Computed values

We ran r2SCAN on monoclinic Fe₃Rh₂TeSe₁₂ in P2/m, monoclinic and found that its V/N is 19.2 Å³/atom. We ran r2SCAN+rVV10 on Ho3AsSeS in Imm2 (remark: 4f moments left out) and found that its net magnetization is 0.00 μ_B/atom. We ran AMSET (on r2SCAN's bands) on zircon-type YAsO₄ (wavelength: 193, thickness: 1000, diameter: 30, bias: 2, gap: HSE06, bands: semilocal) and found that its μ_e in the photodiode is 52.0 cm²/Vs and its μ_p in the photodiode is 3.2 cm²/Vs. When hexagonal Ti₃Re₂Ge₃ in P6₃/mcm, hexagonal is calculated with PBEsol, the blueshift of the highest-frequency Raman-active mode under 1% linear compression is 18.0 cm⁻¹.